First-principles data

r²SCAN predicts that InGeF7 (space group #4) has a calculated energy gap of 4.3 eV.
r2SCAN+rVV10 predicts that SiOS3 (space group #144) has an enthalpy of formation of -1.0 eV/atom.